Computed values

| compound | space group | theory | remark | result |
|---|---|---|---|---|
| GeLiTe₂ | P1̄, no. 2 | HSE06 | - | calculated band gap 1.09 eV |
| Co₄GaGe₃ | R3, no. 146 | r2SCAN | - | net magnetic moment 0.38 μB/atom |
| S₃SbSc | Pnma, no. 62 | HSE06+D3 | - | formation energy -1.26 eV/atom |
| CoNa₂O₇V₂ | P4̄2₁m, no. 113 | r2SCAN+U | without LO-TO splitting | highest zone-center phonon frequency 932 cm-1 |
| (011̄2)-oriented Ba₃O₆Se surface | R3̄, no. 148 | r2SCAN | - | surface energy 0.69 J/m2 |
| ordered Mg₀.₅Cd₀.₅Te | P4̄m2, no. 115 | HSE06 | - | net magnetic moment 0.00 μB/atom |
| LiMo₂O₄ | Imma, no. 74 | r2SCAN+U | - | bulk modulus 91 GPa |
| CdAl4Sb4S | I-4 | HSE06 | - | calculated band gap 1.62 eV |